compound, symmetry, system, theory, length of the most stretched Zr–N bond at 0% tensile strain [Å], length of the most stretched Zr–N bond at 1% tensile strain [Å], length of the most stretched Zr–N bond at 2.5% tensile strain [Å], length of the most stretched Zr–N bond at 5% tensile strain [Å], length of the most stretched Zr–N bond at 7.5% tensile strain [Å]
zirconium nitride ZrN, "Fm-3m, cubic", "under a constant hydrostatic pressure of 8 GPa, in tension along [100], other stresses relaxed, stress and strain counted from the hydrostatic state", DFT (r2SCAN), 2.271, 2.294, 2.328, 2.385, 2.442